First-principles data

According to HSE06, a substitutional zirconium impurity at the cerium site in ceria (CeO2) (atoms exchanged with reservoirs of the pure elements) (remark: a hybrid suits this metal reservoir poorly; not checked against measurements) has a formation energy with the Fermi level at midgap of 1.12 eV, a favoured charge state with the Fermi energy at the middle of the band gap of 0.00 e, a formation energy (charge +3, Fermi level at VBM) of -2.71 eV, a formation energy (charge +2, Fermi level at VBM) of -1.81 eV and a formation energy (charge 0, Fermi level at VBM) of 1.12 eV.
According to LAK on r2SCAN geometries, a Ga atom (bonded to 4 O at 1.82 to 1.89 Å) in amorphous Ga-Zn mixed oxide with a molar Ga-to-Zn ratio of 5:1 (no defects, quench #4) (remark: such values missed their lab check; a learned potential made the glass) has a ⁷¹Ga C_Q of -14.6 MHz.
At the DD-PBE0 on HSE06 geometries level, a substitutional tin impurity at the gallium site neighboring a substitutional nitrogen impurity at the arsenic site in zinc-blende GaAs (charge 0, spin 1/2, about C3v symmetry, nucleus: Sn with 1 N at 2.37 Å and 3 As at 2.67 to 2.68 Å, part of the defect, 2.37 Å from the atom with the most spin) (remark: a mean over unlike nuclei or directions; the isotropic part lacks core polarization) shows an isotropic ¹¹⁹Sn hyperfine coupling constant A_iso of -7544 MHz and an A_dip(¹¹⁹Sn) (A∥ = A_iso + 2A_dip) of -28.6 MHz.
At the r2SCAN level, an O atom (bonded to 3 In and 1 Zn; 3.03 Å from the defect) at an O vacancy (charge +2; the missing O was bonded to 3 In and 1 Zn; nearest metals In at 2.2 Å, Zn at 2.2 Å, In at 2.5 Å, In at 2.5 Å and Zn at 3.2 Å) in amorphous In-Zn oxide (In:Zn = 1:2) (remark: such values missed their lab check; a learned potential made the glass; includes a lasting rearrangement of the glass) shows a ¹⁷O quadrupole coupling C_Q (eQV_zz/h) of -1.41 MHz and an electric field gradient asymmetry parameter of 0.45.
According to PW6B95-D3(BJ)//ωB97X-D3(BJ), the reactant complex of the gas-phase abstraction Cu(P(CH3)3)(acac) + OH → Cu(P(CH2)(CH3)2)(acac) + H2O (doublet; acac: acetylacetonate) (remark: not checked against measurements) has an enthalpy change from the free reactants at 298 K of -195.9 kJ mol⁻¹.
At the HSE06 level, a substitutional rhodium impurity at the silicon site in beta-Si3N4 (charge 0, spin 1/2, about Cs symmetry, nucleus: Si with 4 N at 1.71 to 1.75 Å, 2.96 Å from the atom with the most spin, mean of 2 alike) (remark: the isotropic part lacks core polarization) shows an isotropic part of the ²⁹Si hyperfine tensor of -7.50 MHz and an anisotropic ²⁹Si hyperfine constant b (A∥ = a + 2b) of -0.90 MHz.
At the ωB97M-V/SMD//B3LYP-D4 level, the TiF3-NH2 + HF2⁻ reaction in water (Ti–N cleavage, cluster model of an oxidized Ti nitride surface) (pathway with the entering group first bound to the metal, at 1 M etchant with 3 more explicit waters) (remark: this method missed its lab check; the change with temperature is unreliable; another path, with a much lower barrier, may be taken instead; the metal has fewer neighbors than in many solids, so may react far more easily than its film; the metal may hold too few waters; ωB97M-V's barriers on metals are below measured ones) shows an effective activation Gibbs energy at 80 °C (maximum rise above the lowest preceding minimum, reactants included) of 45.5 kJ mol⁻¹ and a decadic logarithm of the Eyring–Polanyi rate per bond in s⁻¹ at 80 °C with etchant at 1 mol dm⁻³ of 6.1.
According to HSE06, a hydrogen interstitial neighboring a substitutional germanium atom in C in Fd-3m (net magnetization 1 μB (q = 0), 0 μB (q = -1), metastable geometry for q = 0) (remark: the pair isn't bound at some charges; such barriers missed their lab check, and real ones can be far lower) has a ΔE_b for electron capture, q = 0 (classical, from potential energy curves along the configuration coordinate) of 1.79 eV.
At the PBEsol on HSE06 geometries level, a beryllium interstitial neighboring a substitutional lithium impurity at the gallium site in wurtzite GaN (charge +1, spin 1/2, about Cs symmetry, nucleus: Ga with 4 N at 1.93 to 1.95 Å, 1.95 Å from the atom with the most spin, mean of 2 alike) (remark: the isotropic part lacks core polarization) shows a ⁶⁹Ga isotropic hyperfine coupling of -65.4 MHz and a dipolar hyperfine coupling T(⁶⁹Ga) (A∥ = A_iso + 2T) of 2.53 MHz.
At the HSE06 level, a substitutional antimony impurity at the lanthanum site in hexagonal La2O3 (charge +1, spin 1/2, about C3v symmetry, nucleus: Sb with 4 O at 1.99 Å, part of the defect and with the most spin) (remark: this charge is never the stable one) shows a N_f↑ − N_f↓ in the atom's PAW sphere of 0.014 electrons.
According to non-spin-polarized r2SCAN+rVV10//rev-vdW-DF2 in VASP, cyclo[CH2CH2CHCHCH2CHCHCH](ads) + O(ads) → cyclo[CH2CHCHCH2CHCHCHCH](ads) + OH(ads) on Rh(100) (remark: the same calculation in rev-vdW-DF2 missed its lab check; these minima needn't be the lowest) has a forward barrier height from the neighboring reactant-side minimum to the saddle point of 0.947 eV and an E_a,rev from the local minimum directly following the TS of 1.271 eV.
According to r2SCAN+rVV10, the reaction Si-H + HBr → Si-Br + H2 of one molecule with one Si-H bond in hydrogenated amorphous silicon carbonitride (SiCN:H) with 21% H (modelled as Si46N32C26H28) (at one 1.5 Å bond picked as typical, with the attacked Si bonded to H at 1.50, C at 1.82, C at 1.84 and C at 1.88 Å, and the leaving H to 1 Si) (remark: barely checked against measurements; the glass is a bond-switching model; other bonds change too; this glass's gap and easiest reactions may be those of defects; probably about 0.2 eV too low, to judge by coupled cluster on molecules) has a barrier height ΔE‡ relative to the infinitely separated molecule and glass of 1.43 eV and an E_a (from the molecule's lowest state next to the bond) of 0.40 eV.
According to HSE06 on r2SCAN geometries, an O atom (of a hydroxyl; neighbours Zn at 2.01 Å (which has 4 O), In at 2.12 Å (4 O), Zn at 2.18 Å (5 O); H at 1.013 Å; 1.01 Å from the defect) at interstitial H (charge -1; as a hydroxyl; nearest metals In at 2.3 Å, Zn at 2.3 Å, Zn at 2.6 Å, In at 2.7 Å and In at 2.8 Å) in In-Ga-Zn oxide (amorphous, 3:1:1 metal atomic ratio) (remark: such values missed their lab check; a learned potential made the glass; it may ionize in a larger cell; metals trap two of the electrons, and in HSE06 such forms are almost never as stable as charge +1; the sign means little, as η is near 1) has a ¹⁷O quadrupole coupling C_Q (eQV_zz/h) of 3.09 MHz and an electric field gradient asymmetry parameter of 0.99.
At the r2SCAN with semicore states level, an O atom (bonded to 3 In and 1 Zn at 2.09 to 2.21 Å) in amorphous In-Zn mixed oxide with a molar In-to-Zn ratio of 1:1 (no defects, quench #7) (remark: such values missed their lab check; a learned potential made the glass) shows a ¹⁷O quadrupole coupling C_Q (eQV_zz/h) of -2.82 MHz.
At the r2SCAN ΔSCF on r2SCAN+rVV10 geometries level, a surface Co atom (bonded to 9 Co, and to F of the adsorbate; 0.1 Å above the adsorbate-free surface's top heavy atom; one of 3 alike) beside adsorbed atomic F on clean (0001) surface of cobalt (coverage = 1.19/nm2) (remark: its lab check passed, but had no case like this; about the mean of a spin-split line) shows a ΔBE(Co 2p3/2) vs. the substrate peak of -0.11 eV, an initial-state contribution to the substrate-referenced cobalt 2p3/2 binding-energy shift of -0.15 eV and a final-state term of ΔE_B(Co 2p3/2) relative to the substrate peak of 0.04 eV.
According to r2SCAN+rVV10, an unsupported 8-cation-layer (011) slab cleaved from ferroelectric o-HfO2 (Pca21) (P ∥ c, 4 H2O(ads) per face, 37 Å² cell) (remark: this method missed its lab check; includes the effect of the field from its faces' net charge; the bare film is only metastable) has an energy of adsorption on the initially bare film, per H2O (negative when energetically favoured) of -1.421 eV.
At the r2SCAN level, TiB2 in P6/mmm (AlB2 structure, sheared on the (10-10) plane in the [-12-10] direction, all other stresses zero) shows a shear stress based on instantaneous area at a shear strain γ of 21% of 55.7 GPa, a shear stress based on instantaneous area at a shear strain γ of 24.5% of 61.4 GPa, a shear stress based on instantaneous area at a shear strain γ of 28% of 64.6 GPa, a shear stress based on instantaneous area at a shear strain γ of 29.8% of 64.4 GPa, a shear stress based on instantaneous area at a shear strain γ of 30.6% of 63.5 GPa and a shear stress based on instantaneous area at a shear strain γ of 31.5% of 60.9 GPa.
According to r2SCAN-D4//ωB97X-D3(BJ), the reactant complex of the gas-phase protolysis Cu(P(CH3)3)(acac) + CH3OH → Cu(P(CH3)3)(CH3O) + Hacac (singlet; Hacac: acetylacetone (enol), acac: acetylacetonate) (remark: not checked against measurements) has an enthalpy change from the free reactants at 298 K of -43.8 kJ mol⁻¹.
At the r2SCAN+rVV10//rev-vdW-DF2 level, the reaction Ni(tmeda)Cl2* → Ni(CH3N(CH2)CH2CH2N(CH3)CH3)Cl2* + H* on Al-terminated NiAl(100) (tmeda: tetramethylethylenediamine) (remark: the same calculation in rev-vdW-DF2 missed its lab check; the program warned about an electronic state; may be bound too weakly, as this method favours another spin; the barrier may be far too high, as the path may not begin at the reactant's lowest pose; it probably has a faster way to split) shows an activation energy (E_a) relative to the adsorbed reactant state of 1.52 eV and a transition-state energy referenced to the vapor-phase reactant of -3.33 eV.
According to ωB97X-D3(BJ), the reactant-complex minimum on the gas-phase potential energy surface for the oxidative addition MoBr4 + H2O → MoH(OH)Br4 (multiplicity = 3) has a d(O–H) for the bond broken by the reaction of 0.97 angstrom, a MBO of the O–H bond that breaks in the reaction of 0.95, a r(Mo–O) for the bond made in the reaction of 2.30 angstrom, a bond order (Mayer) of the Mo–O bond formed on going from reactants to products of 0.33, a r(Mo–H) for the bond made in the reaction of 2.77 angstrom and a bond order (Mayer) of the Mo–H bond formed on going from reactants to products of 0.00.
At the LAK on r2SCAN geometries level, an O atom (bonded to 3 In and 1 Zn at 2.03 to 2.21 Å) in In-Ga-Zn oxide (amorphous, 3:2:1 metal atomic ratio) (no defects, quench #3) (remark: such values missed their lab check; a learned potential made the glass) shows a ¹⁷O quadrupole coupling C_Q (eQV_zz/h) of -2.72 MHz.
At the harmonic transition-state theory on r2SCAN+rVV10//rev-vdW-DF2 level, the surface reaction Al(CH3)3_ads → Al(CH3)2_ads + CH3_ads on Mo(110) with a Cl precoverage of 5.3 × 10¹⁴ atoms/cm² (surface cell area 1.12 nm²) (remark: the same calculation in rev-vdW-DF2 missed its lab check on clean surfaces' barriers; the layer rearranges into a higher form than its reference, and a lower one may exist; may be too fast, as any rise to the separated fragments isn't counted) shows a log10(s_r) at 300 °C, with s_r the reactive sticking coefficient without blocking by the layer of 0.0.
According to ωB97M-V/SMD//B3LYP-D4, Si–N bond cleavage in the silicon nitride cluster model Si(NH2)2(OH)-N(SiH3)2 by HF with HCl in aqueous solution (associative reaction path, 1 M etchant as a preformed complex, 3 added explicit waters) (remark: this method missed its lab check) has a ΔG of the reactant complex vs. separated reactants (25 °C) of -27.4 kJ mol⁻¹, a G_rel of the Si–F bond-forming, H-transfer transition state TS1 (25 °C, zero at separated reactants) of -9.0 kJ mol⁻¹, a ΔG for forming the first intermediate, an adduct, from the separate reactants at 25 °C of -40.4 kJ mol⁻¹, a Gibbs free energy of the second intermediate (adduct) relative to the separated reactants at 25 °C of -99.6 kJ mol⁻¹, a free-energy change at 25 °C on going from the isolated reactants to the third transition state (formation of the Si-O bond) of -89.4 kJ mol⁻¹ and a ΔG(INT3, adduct) vs. separated reactants at 25 °C of -106.7 kJ mol⁻¹.
According to B3LYP-D4/C-PCM, the intermediate in the aqueous oxidation of the Si-Ge bond of Si(GeH3)(OH)2-GeH3 (a cluster model of SiGe) by H2O2 (4 further explicit waters, etchant at 1 mol/L, multistep oxidation; at this point: adduct) has an internuclear distance of the scissile Si–Ge bond to the leaving group of 2.424 angstrom.
According to PBE0-D3(BJ) on r2SCAN+rVV10 geometries, the reaction Zn-O + H2S → Zn-SH + H-O of one molecule with one Zn-O bond in a-InGaZnO4 (at one 1.97 Å bond picked for a low transition state and for a low product, with the attacked Zn bonded to 4 O, and the leaving O to 2 Zn and 2 In at angles of 84°, 113° and 166° to the bond) (remark: a learned potential made the glass; the attacked bond doesn't fully break) has a theoretical band gap E_g at Γ for the transition structure of 3.13 eV and a theoretical Γ-point electronic gap of the cell in the reaction's final state of 2.74 eV.
According to optB88-vdW//rev-vdW-DF2, the reaction H2* → 2 H* on Si-terminated PtSi(011) (axes b < a < c) precovered with 12.7 Pt per nm² (surface cell area 1.58 nm²) (remark: the same calculation in rev-vdW-DF2 missed its lab check on clean surfaces' barriers; the layer has a lower arrangement that the search missed; the surface itself rearranges; counts from the reactant's rearranged layer; the layer is metastable) has a transition-state energy referenced to the vapor-phase reactant of 0.01 eV.
According to r2SCAN + harmonic transition-state theory, migration of the iodine interstitial in HfN in Fm-3m (at the energy minimum I displaces one N atom and sits on its lattice site) (remark: not checked against measurements; the lowest interstitial has a host atom off its site, which may take a high barrier to reach; the small cell strains the interstitial, raising its energy; the small cell strains the saddle, raising its energy; a lower path may have been missed; most of the impurity would be trapped at vacancies, so a measured diffusivity would be lower; reaching this path from the most stable site may cost more) has a common logarithm of the diffusion constant in m² s⁻¹ at 100 °C of -55.0, a common logarithm of the diffusion constant in m² s⁻¹ at 400 °C of -33.6, a common logarithm of the diffusion constant in m² s⁻¹ at 800 °C of -23.7, an activation energy for diffusion from the Arrhenius slope at 400 °C of 3.55 eV and a log₁₀[D₀/(m² s⁻¹)] at 400 °C of -7.1.
At the HSE06 level, a substitutional tin impurity at the barium site in rhombohedral TiBaO3 (atoms exchanged with reservoirs of the pure elements) (remark: not checked against measurements) shows a formation energy with the Fermi level at midgap of 4.81 eV, a favoured charge state with the Fermi energy at the middle of the band gap of 0.00 e, a formation energy (charge +2, Fermi level at VBM) of 1.12 eV and a formation energy (charge 0, Fermi level at VBM) of 4.81 eV.
According to HSE06 ΔSCF on r2SCAN geometries, an O atom (neighbours Zn at 2.05 Å (which has 4 O), In at 2.08 Å (4 O), In at 2.10 Å (6 O), In at 2.17 Å (5 O); 2.25 Å from the defect) at an O vacancy (charge +2; the missing O was bonded to 1 In and 3 Zn; nearest metals Zn at 1.9 Å, Zn at 2.4 Å, Zn at 2.4 Å, In at 2.6 Å and Zn at 3.1 Å) in In-Ga-Zn oxide (amorphous, 2:1:2 metal atomic ratio) (remark: not checked against measurements; a learned potential made the glass; without the cell's charged background, about 0.2 eV higher per unit of positive charge) has a ΔE_B(O 1s) with respect to the pristine-film O average of 0.62 eV.
At the r2SCAN ΔSCF on r2SCAN+rVV10 geometries level, a Cl atom (in CH3Cl3W; bonded to W; accepting an H bond from O; one of 3 alike) of the adsorbed product of the step O-WCl4* + AlMe3 → O-WMeCl3* + AlMe2Cl (earlier: WCl5 binds at O-H and loses Cl as HCl) on SiO2(101) (α-cristobalite, single SiOH: 4.9 nm⁻²) (coverage = 0.61/nm2) (remark: its lab check passed, but had no case like this; the product may have lower forms) shows a BE(Cl 2p3/2) relative to E_vac of the surface prior to adsorption (single-line experimental calibration) of 204.45 eV.
At the LC-ωPBE-D3(BJ)/SMD//B3LYP-D4 level, the aqueous cleavage of the Si-N bond of Si(NHSiH3)(NH2)2-NHSiH3 (a cluster model of silicon nitride) by HO2⁻ (keeping its O-O bond) (3 further explicit waters, etchant at 1 mol/L, associative path) (remark: this method missed its lab check; the change with temperature is unreliable; ωB97M-V's Si-N barriers are far below those from measured etch rates) shows a decadic logarithm of the Eyring–Polanyi rate per bond in s⁻¹ at 80 °C with etchant at 1 mol dm⁻³ of 2.7.
According to HSE06, an yttrium vacancy defect neighboring a substitutional hafnium impurity at the yttrium site in bixbyite Y2O3 (global-minimum configuration found for each charge state) (remark: not checked against measurements) has a shift of the defect formation energy on -1.5% hydrostatic volume change, q = -2, Fermi level pinned at the valence band maximum of 33 meV, a shift of the defect formation energy on +1.5% hydrostatic volume change, q = -2, Fermi level pinned at the valence band maximum of -44 meV, an E_f(ε) − E_f(0) for charge state q = -2 with E_F at the VBM, biaxial strain ε = -2% in the (001) plane, most favorable orientation of -124 meV, an E_f(ε) − E_f(0) for charge state q = -2 with E_F at the VBM, biaxial strain ε = +2% in the (001) plane, most favorable orientation of -276 meV, a formation energy at -1% strain under [110] uniaxial stress relative to the unstrained crystal, charge state -2, energetically most favourable orientation, Fermi level at the valence band maximum of -63 meV and a formation energy at +1% strain under [110] uniaxial stress relative to the unstrained crystal, charge state -2, energetically most favourable orientation, Fermi level at the valence band maximum of -84 meV.